formula	space group	functional	Si–O nearest-neighbor distance [Å]	La–O nearest-neighbor distance [Å]	K–O nearest-neighbor distance [Å]
KLa9Si6O26	No. 143	r2SCAN	1.60	2.31	2.65